r²SCAN+rVV10 gives the reaction Cu* + 2 Cl* + pyridine(g) → Cu vacancy + CuCl2(py)(g) (py = pyridine) at a top Cu atom (originally bonded to 4 Cl) on CuCl2(001) surface (surface area of 1.67 nm² per cell) (remark: not checked against measurements; a lower magnetic state may exist) an energy of the overall reaction per atom removed of 2.06 eV.

HSE06-D3(BJ)//r²SCAN+rVV10 predicts that the etch reaction AlF3(s) + 2 Hhfac(g) → AlF(hfac)2(g) + 2 HF(g) of bulk AlF3 [R-3c] (remark: only r2SCAN+rVV10 has a lab check's verdict) has an energy of the overall reaction per atom removed of 2.10 eV.